Calculated properties

RhPt2Pd8 in C2/m, (110) surface, 11.2 Å film by PET-MAD-S 1.6 (machine-learned potential) -> surface energy per unit area 1.98 J/m^2